Within DFT (PBEsol), orthorhombic Ca2 La1 Se3 (Immm) is found to have a volume of 26.0 Å³/atom.